Calculated properties

Q: What does r²SCAN give for GaCu2Y2 [No. 71]?
A: The unscreened intraband plasma energy is 4.02 eV, the smallest principal Drude plasma energy ħω_p is 3.30 eV, the lowest volume plasmon energy Ep is 13.50 eV, the LSPR quality factor −ε′/ε″ (λ = 633 nm) is 0.63, the αs (opaque sample) is 38 % and the daylight transmittance of a 10 nm film is 34 %.